Simulation summary

## Ta3WTe2S6 (No. 44)
vdW-DF3-opt2 results
net moment: 0.0 μB per atom

## PrHfF7 (No. 4)
r2SCAN results
remark: 4f moments left out
net moment: 0.0 μB per atom